Calculations on rhombohedral LiLa$_2$FeO$_6$ (#148) ((11-20) plane strained biaxially by -1%) with r2SCAN meta-GGA (remark: not the ground state; doubtful) yield a harmonic average of the effective mass of holes over crystal directions of 1.374 mₑ.